Simulation summary

La<sub>3</sub>Pt<sub>8</sub>Zn [R3m] / r2SCAN / volume 19.4 Å³/atom
Rb<sub>3</sub>La<sub>2</sub>AcTe<sub>6</sub> [C2/m] / r²SCAN+rVV10 / volume 41.3 Å³/atom
Ba<sub>6</sub>PtP [C2/m] / r²SCAN+rVV10 / volume 51.7 Å³/atom
MgCu3Al2 [P4/mmm] / r2SCAN / volume 13.6 Å³/atom